Compound & Space group & Functional & Bulk elastic modulus [GPa] \\
\hline
Ca3N2 & C2/m & r²SCAN+rVV10 & 77 \\
cubic Ni$_3$In intermetallic & Pm-3m & PBEsol & 179 \\
orthorhombic yttrium aluminum telluride (Y$_2$AlTe) & Cmcm & r2SCAN & 65 \\
Ca3Au3In & Cmcm & r2SCAN & 57 \\
CuCd2InS4 & I-42m & r2SCAN & 66 \\
YNiSi2 & Cmcm & r2SCAN & 131 \\
Lu2CoGa3 & P-3m1 & r2SCAN & 96 \\
tetragonal mercury indium aluminum selenide (HgInAlSe$_4$) & I-4 & r²SCAN+rVV10 & 37 \\
Ag4Zn3Al2 & P-1 & r2SCAN & 105 \\
monoclinic Cu$_2$In$_2$SeS$_3$ & C2 & r2SCAN & 70 \\
orthorhombic MgRuGa intermetallic & Cmcm & r2SCAN & 75 \\
ilmenite NiTiO3 & R-3 & r²SCAN+U & 201 \\
cubic Ti$_2$ReIn intermetallic & Fm-3m & r2SCAN & 173 \\
triclinic copper iodide (CuI$_3$) & P-1 & r²SCAN+rVV10 & 17 \\
BaAgO2 & P4/mmm & r2SCAN & 96 \\
tetragonal titanium vanadium silicide (Ti$_4$VSi$_3$) & I4/mcm & r2SCAN & 162 \\
Ti7Ta8VC16 & P-1 & r2SCAN & 293 \\
monoclinic SbC$_2$N$_2$H$_5$F$_6$ & P2$_1$/c & r²SCAN+rVV10 & 19 \\
Hf2MoIr & Fm-3m & r2SCAN & 201 \\
orthorhombic titanium iron boride (TiFeB$_3$) & Cmcm & r2SCAN & 238 \\
cubic LiRh$_4$Al$_3$ intermetallic & Im-3m & r2SCAN & 192 \\
cubic Cu$_2$TiGa intermetallic & Fm-3m & r2SCAN & 151 \\
orthorhombic scandium titanium germanide (Sc$_2$Ti$_3$Ge$_4$) & Pnma & r2SCAN & 116 \\
rhombohedral ZnSn(BO$_3$)$_2$ & R-3 & r²SCAN+rVV10 & 176 \\
orthorhombic CaAg$_6$Cd$_6$ intermetallic & Immm & r²SCAN+rVV10 & 80 \\
rhombohedral Ga$_3$O$_3$(AsO$_4$) & R3m & r2SCAN & 160 \\
IrVO5 & C2/c & r2SCAN & 66 \\
YFeAl4 & P21/m & r2SCAN & 90 \\
hexagonal PrNiZn intermetallic & P-62m & r2SCAN & 81 \\
trigonal lithium copper germanide (Li$_5$Cu$_2$Ge$_2$) & P-3m1 & r2SCAN & 45 \\
triclinic gallium aluminum tungsten oxide (Ga$_{14}$AlWO$_{24}$) & P1 & r2SCAN & 179 \\
La2MgO2Se2 & P-4m2 & r2SCAN & 69 \\